Simulation summary

beta-pyrochlore CsOs2O6 by optB88-vdW → net magnetization 0.0 μB per atom
EuBiW2O9 (space group Pnma) by r2SCAN+rVV10 → net magnetization 0.5 μB per atom